## B7NP6 [I-4m2]
HSE results
lowest zone-center optical phonon frequency (negative if imaginary): 92.89 cm⁻¹

## monoclinic CaGeCl4 [C2/m]
r2SCAN+rVV10 results
lowest zone-center optical phonon frequency (negative if imaginary): -97.92 cm⁻¹